Calculated properties

Calculations on Ir2 Mn1 Ru3 [P2/m, no. 10] with TASK yield an average DOS within approximately ±0.4 eV of the Fermi level of 0.840 states/eV per atom, a spin polarisation of the electronic states near the Fermi level of 14.05 % and a highest spin magnetic moment among all atomic sites of 3.608 μ_B. Calculations on C3 Fe1 La3(001) [Cmcm, no. 63] (film thickness 10.9 Å) with DFT (r2SCAN) yield a net magnetization of 0.29 μ_B/atom.